Computed values

Within r2SCAN on HSE06 geometries, Mg on Hf's site next to Mg on Hf's site in HfO2 (space group Pca21) (charge -1, spin 1/2, about C1 symmetry) (remark: this charge is never the stable one; the electron may be partly the host's own) is found to have a net spin on all the Hf atoms of -0.01 electrons, a net spin on all the Mg atoms of 0.01 electrons and a net spin on all the O atoms of 1.00 electrons.